Simulation summary

Within HSE06, Ba incorporated on the Si sublattice in zinc-blende silicon carbide (+2 charge state with 4 unpaired e⁻) is found to have a Ba–C distance to the 4 nearest C neighbors of 2.37 Å and a stretching force constant between barium and each of its 4 nearest carbon atoms of 7.4 eV/Å².